Computed values

A neutral N atom on Si's site in 4H-SiC(0001):H surface (simulation box cross-sectional area: 0.98 nm2) was studied in r²SCAN+rVV10 (remark: includes a rearrangement of the surface; the dopant has lost some of that site's bonds), where its mean length of the N atom's bonds to the host (in the top atomic layer) equals 1.53 Å and its mean length of the N atom's bonds to the host (in the third atomic layer) equals 1.56 Å.

Within harmonic transition-state theory on rev-vdW-DF2, the surface step CH<sub>3</sub>CCCCH* + O* → CH<sub>2</sub>CCCCH* + OH* on the (110) face of molybdenum (remark: this method missed its lab check on barriers) is found to have a base-10 logarithm of the per-site forward rate constant in s⁻¹ at 200 °C and unit coverages of -2.8, a base-10 logarithm of the per-site forward rate constant in s⁻¹ at 300 °C and unit coverages of -0.1, a base-10 logarithm of the per-site forward rate constant in s⁻¹ at 400 °C and unit coverages of 1.8 and a log10 of the reverse reaction rate per site in s⁻¹ at unit coverages and 300 °C of 9.8.

Within LAK on r²SCAN geometries, the metal atom (of those within 4 Å) whose 1s level changes most at interstitial H (charge +1) in low-density amorphous InGaZnO<sub>4</sub> (4.75 g/cm³) (remark: such values missed their lab check, which had only other elements; a learned potential made the glass; some sites include a lasting rearrangement of the glass) is found to have a mean magnitude of the ¹¹⁵In quadrupolar coupling constant C_Q over 11 sites where that atom is In of 271 MHz, a magnitude of the ¹¹⁵In NQCC C_Q, lowest of 11 In-occupied sites of 173 MHz, a maximum magnitude of the ¹¹⁵In quadrupolar coupling constant C_Q over 11 In sites of 360 MHz, a spread (1 s.d.) in the absolute value of the nuclear quadrupole coupling constant C_Q of ¹¹⁵In among 11 sites where the atom is indium of 59 MHz, an average absolute ¹¹⁵In quadrupole coupling constant C_Q for the 7 sites where In is bonded to 5 O of 281 MHz and an average absolute ¹¹⁵In quadrupole coupling constant C_Q for the 3 sites where In is bonded to 6 O of 235 MHz.

An interstitial lithium atom in monoclinic hafnium oxide [P2<sub>1</sub>/c] (overall spin moment 1 μB when the defect charge is 0, 0 μB when it is -1) was studied in r²SCAN (remark: one charge is never the lowest (negative U); one charge would lose its carrier to a band; the host also self-traps holes; such values missed their lab check), where its spectral width of the emission at T = 0 K (h⁺ capture, initial q = -1) equals 0.46 eV.

Within r²SCAN, SnO<sub>2</sub> (P42/mnm) doped on the Sn site at an atomic ratio Bi/(Bi+Sn) of 6.25% (1.7×10²¹ cm⁻³) (neutral dopants on a regular lattice, r2SCAN cell of the dopant-free crystal, SOC off) (remark: not checked against measurements; its carriers are neither clearly free nor bound; the conduction band edge is ill-defined) is found to have a ΔE on doping (lowest sublevel of the split CB edge, majority spin) of -0.960 eV, a majority-spin spectral weight of the lowest CBM sublevel of 61 %, a majority-spin energy shift due to doping of the second-lowest-lying level of the split conduction band bottom of 1.000 eV and a spectral weight of the second-lowest level into which the conduction band edge splits (majority spin) of 38 %.

Within PBEsol, HfO<sub>2</sub> (polar orthorhombic, No. 29) doped with In and Ta on 12.5% and 12.5% of the cation sites respectively (zero pressure, single Hf<sub>24</sub>In<sub>4</sub>Ta<sub>4</sub>O<sub>64</sub> SQS realization, uniform (no nucleation or domain walls) switching through the tetragonal phase) (remark: the same calculation in r2SCAN+rVV10 missed its lab check; the tetragonal structure is no minimum here, so the path may pass by others; real films switch at far lower fields) is found to have an intrinsic E<sub>c</sub> from the steepest slope of the path (forward) of 14.8 MV/cm and a theoretical intrinsic coercivity from the steepest slope of the polarization-reversal path, backward of 14.7 MV/cm.

Within RPBE, B at the (11-23)[1-100] symmetric tilt grain boundary in hcp Ru (1.21 solute atoms per nm²) (remark: the same calculation in r2SCAN missed its lab check) is found to have a segregation energy at the most stable site, relative to the most stable site in bulk Ru (negative = bound) of -1.94 eV.

An interstitial aluminum atom in beta-silicon nitride (in the most stable geometry along its diffusion pathway) was studied in HSE06 (remark: not checked against measurements), where its lowest diagonal component of the elastic dipole tensor in its principal axes, for charge state +3 and a Fermi level at the valence band edge (positive if it swells the crystal) equals 0.7 eV, its intermediate principal value of the elastic dipole tensor (positive = expansive) for charge state +3, Fermi level at the VBM equals 0.7 eV and its elastic dipole tensor, max. principal value (q = +3, E<sub>F</sub> at VBM, > 0 for expansion) equals 3.2 eV.

an isolated neutral Ru–Te atom pair (ΔE = E<sub>pair</sub> − ΣE_atom, lowest electronic state identified) was studied in scalar-relativistic LDA (remark: not checked against measurements), where its interaction energy at a separation of 1.4 Å equals 42.35 eV, its interaction energy at a separation of 1.5 Å equals 25.21 eV, its interaction energy at a separation of 1.6 Å equals 14.10 eV, its interaction energy at a separation of 1.8 Å equals 2.357 eV, its interaction energy at a separation of 2 Å equals -2.285 eV and its interaction energy at a separation of 2.2 Å equals -4.182 eV.

a single N-for-O substitution in an amorphous oxide with cation composition In:Ga:Zn = 4:1:1 (host O site with Ga/Zn/In/In neighbours originally at 2.00/2.07/2.27/2.30 Å, E<sub>F</sub> at CB minimum, w.r.t. ½N<sub>2</sub> and ½O<sub>2</sub>) was studied in HISS (remark: a learned potential made the glass; not checked against measurements, and a related check on crystals missed; a single hole may be bound too weakly; one site in one model; includes a lasting rearrangement of the glass), where its defect formation energy E^f[X^q] for q = 0 equals 5.10 eV.

Within harmonic transition-state theory on RPBE//rev-vdW-DF2, AlH<sub>2</sub>–acac bond cleavage in AlH<sub>2</sub>(acac)*, leaving AlH<sub>2</sub>* and acac*, on Ir(111) (acac: acetylacetonate) (remark: a bond is so stretched that an adsorbate may be little more than its pieces; the path may rise further; the barrier may be far too high, as the path may not begin at the reactant's lowest pose; only an estimate, as no saddle converged) is found to have a log10 k<sub>fwd</sub> (s⁻¹) at 200 °C of -33.2, a log10 k<sub>fwd</sub> (s⁻¹) at 300 °C of -25.4, a log10 k<sub>fwd</sub> (s⁻¹) at 400 °C of -19.9 and a log10 of the reverse reaction rate per site in s⁻¹ at unit coverages and 300 °C of -4.4.

a polar o-phase (Pca21) Hf<sub>0.5</sub>Zr<sub>0.5</sub>O<sub>2</sub> (101) film with 8 layers of metal ions and vacuum on both sides (polarization along the c axis, alternating Hf/Zr layers, per 37 Å² surface cell: 2 adsorbed H<sub>2</sub>O per side, 1 H⁺ moved from the positive to the negative side) was studied in r²SCAN+rVV10 (remark: not checked against measurements), where its avg. cation Bader charge, cation layer no. 1 from positive polar face equals 2.64 e, its avg. cation Bader charge, cation layer no. 2 from positive polar face equals 2.67 e, its avg. cation Bader charge, cation layer no. 3 from positive polar face equals 2.67 e, its avg. cation Bader charge, cation layer no. 4 from positive polar face equals 2.67 e, its avg. cation Bader charge, cation layer no. 5 from positive polar face equals 2.67 e and its avg. cation Bader charge, cation layer no. 6 from positive polar face equals 2.67 e.

the Σ5 (110)/(7-10)[001] asymmetric tilt grain boundary in bcc Ta was studied in r²SCAN (remark: may depend on the cell's size), where its minimum Ta-Ta distance equals 2.64 Å.

Within optB88-vdW//rev-vdW-DF2, the reaction Cu(dmap)2* + H* → Cu(dmap)* + Hdmap* on Cu(111) (Hdmap: 1-dimethylamino-2-propanol, dmap: 1-dimethylamino-2-propoxide) (remark: the same calculation in rev-vdW-DF2 missed its lab check; the saddle is only one stage's, and another may be higher; DFT didn't follow the whole path) is found to have an activation energy relative to the separately adsorbed reactants of 0.77 eV.

An ordered monolayer of the phosphonic acid C11H25O3P (R-PO(OH)2 → RPO3H* + H*, R = undecyl, H* on a surface anion) on bare monoclinic ZrO2(-111) (2.25 molecules per nm², 1 per cell) was studied in r²SCAN+rVV10 on rev-vdW-DF2 geometries (remark: this kind of calculation missed its lab check; such changes were mostly too negative; protons moved, so the layer isn't quite the equation's product), where its ΔΦ (vacuum level shift, no band bending) equals -1.03 eV.

cubic Ca3TlN [Pm-3m] (r2SCAN structure) was studied in r²SCAN with spin–orbit coupling, where its ballistic conductance per unit area across the (001) plane equals 0.301 ×10¹⁵ S/m², its ballistic conductance per unit area across the (110) plane equals 0.342 ×10¹⁵ S/m² and its ballistic conductance per unit area across the (111) plane equals 0.365 ×10¹⁵ S/m².